First-principles data

crystal  space group  system  method  remark  result
Zr2C  C2/m  -  DFT-LDA  -  computed bandgap energy 0.00 eV
Cr₈MgGa  No. 2  -  MACE-MPA-0 (machine-learned potential)  -  GH 85.31 GPa; Hill-averaged Young's modulus 214.7 GPa; ω_max(Γ) of the simulation cell 313.4 cm-1; energy of mixing ΔE_mix (reference states: Cr₄Mg and Cr₄Ga, both in space group I4/m) -3.801 meV/atom; Poisson's ratio νH in the Hill approximation 0.258; aggregate compressional wave velocity VP 6.262 km/s
Mg2SrS3  P-3m1  -  MACE-MPA-0 (machine-learned potential)  -  C44 42.41 GPa; Poisson's ratio νH in the Hill approximation 0.246; aggregate compressional wave velocity VP 6.103 km/s; shear sound speed (polycrystalline) 3.541 km/s; Debye temperature (elastic) 425.0 K
Al2GeTe  I-42d  +0.75% shear strain between [100] and [001]  optPBE-vdW  -  computed bandgap energy 1.22 eV
ZrAlSe  No. 129  -  DFT (PBEsol)  -  formation energy per atom -0.91 eV atom⁻¹
Na2Be2PAs  P-6m2  -  DFT (r2SCAN)  -  a 3.747 Å; unit cell dimension c 8.794 Å; crystal density 2.639 g/cm^3; average nearest-neighbor distance 2.462 Å
MoWN₄  No. 25  -  B1WC  -  average volume per atom 9.3 Å³/atom
BaMgH₂O₂At₂  No. 8  -  DFT (r2SCAN)  -  average volume per atom 24.3 Å³/atom
CoPt8  I4/mmm  at 10 GPa  HSEsol  -  computed bandgap energy 0.00 eV
Mg3Pt2Au  P4/mmm  -1.5% biaxial strain in the (110) plane  hybrid DFT (HSE06)  -  average volume per atom 15.9 Å³/atom
trigonal AgC2N3  P3121  +1% uniaxial strain along [1-100]  DFT (PBEsol)  -  energy difference ΔE with respect to the unstrained lattice 0.043 meV/atom; stress along the uniaxial loading direction (positive for tension) 0.095 GPa
BaCa₃Pd  No. 221  -  TPSS  -  formation energy per atom -0.25 eV atom⁻¹
PbSi₃Ge₄  No. 160  -  DFT (r2SCAN)  -  a 4.039 Å; unit cell dimension c 40.11 Å; crystal density 5.117 g/cm^3; average nearest-neighbor distance 2.433 Å; minimum first-shell coordination distance d_min of Si 2.376 Å; longest Si bond length in the first coordination shell 2.454 Å
tantalum monosulfide  No. 194  -  BLYP  -  average volume per atom 16.3 Å³/atom
Hg₂SeTe  No. 156  in the unit cell of Cd₂SeTe  DFT (r2SCAN)  without LO-TO splitting  highest phonon wavenumber at q = 0 (without LO–TO splitting) 173 cm-1
KBiZr₂O₆  No. 99  in the unit cell of KBiTi₂O₆  DFT (r2SCAN)  -  computed bandgap energy 3.90 eV
TiSnPtTe₆  No. 156  -  optB88-vdW  -  formation energy per atom -0.37 eV atom⁻¹
FeGaPb  F-43m  -  vdW-DF-cx  not the ground state  Debye temperature (elastic) 196.0 K
V₆Mo  No. 148  (0001) in-plane biaxial strain of -3%  DFT (PBEsol)  doubtful  energy difference ΔE with respect to the unstrained lattice 12.46 meV/atom
CrCu₂Pd  No. 123  -  DFT (r2SCAN)  -  formation energy per atom -0.01 eV atom⁻¹
IrPTe  No. 31  -  DFT (r2SCAN)  -  formation energy per atom -0.55 eV atom⁻¹
AsSbSeTe2  C2/m  -  r2SCAN+D3(BJ)  -  min. optical phonon freq. at Γ (imag. as negative) 31.54 cm-1
titanium orthosilicate  No. 65  -  DFT (r2SCAN)  without LO-TO splitting  highest phonon wavenumber at q = 0 (without LO–TO splitting) 874 cm-1
Ca₂Ga₂S₅  No. 164  -  optB88-vdW  -  formation energy per atom -1.49 eV atom⁻¹